1. perovskite phase of SrHfO₃, (111) epitaxial film at a biaxial misfit strain of +2%, P21/c phase: HSE06 on r²SCAN+rVV10 geometries (remark: not checked against measurements) theoretical band gap 5.65 eV
2. wz-Ga₀.₇₅Sc₀.₂₅N with a cation-site La concentration of 4.17%, fully relaxed, one Ga₃₄Sc₁₂La₂N₄₈ SQS, uniform switching through the layered hexagonal (P6_3/mmc) structure: HSE06 on r²SCAN+rVV10 geometries theoretical band gap (at the transition state) 2.50 eV
3. gadolinium and scandium co-doped monoclinic ZrO₂ (P21/c) on 3.12% and 3.12% of cation sites respectively, with 1.56% of O sites vacant for charge compensation, no applied stress, one SQS realization with cell contents Zr₃₀GdScO₆₃: HSE06 on r²SCAN+rVV10 geometries (remark: not checked against measurements; 4f levels left out) theoretical band gap (counting any defect levels) 5.12 eV
4. 180° domain wall parallel to (112̄0) in ZnSe (wurtzite, P6_3mc), polarity boundary, armchair orientation: HSE06 on r²SCAN+rVV10 geometries (remark: not checked against measurements; small changes of the gap are unreliable) theoretical band gap (of a single domain, on the supercell's k-mesh) 2.38 eV, theoretical band gap (with the walls, on the supercell's k-mesh) 2.42 eV, ΔEv (relative to single domain) -0.01 eV, change in conduction band minimum from the single-domain value 0.04 eV
5. GaN:In (4.17 cat%), layered hexagonal structure with the layers fixed flat, no applied stress, one SQS realization with cell contents Ga₄₆In₂N₄₈: HSE06 on r²SCAN+rVV10 geometries (remark: this method missed its lab check) theoretical band gap (counting any defect levels) 2.63 eV
6. AlN:In (16.7 cat%), layered hexagonal structure with the layers fixed flat, in-plane cell vectors of the wurtzite phase's (0001) plane scaled by -3% biaxial strain, one special quasi-random Al₄₀In₈N₄₈ cell: LDA (remark: the same calculation in HSE06 missed its lab check) theoretical band gap (counting any defect levels) 1.91 eV
7. vacancy-compensated P42/nmc ZrO₂ with 12.5 cation% La and 3.12% of the O sites empty (dopants filling adjacent cation layers in sequence, layer normal along c of the polar phase), Zr₂₈La₄O₆₂ supercell, zero stress: PBEsol (remark: not checked against measurements; the tetragonal cell is distorted, and is tetragonal only on average) theoretical band gap (counting any defect levels) 3.70 eV
8. an antiparallel bilayer of SnSe2 in AbC AcB stacking, at +2% biaxial strain, sites lettered from the bottom, anions in capitals: HSE06 on r²SCAN+rVV10 geometries (remark: not checked against measurements) theoretical band gap 1.39 eV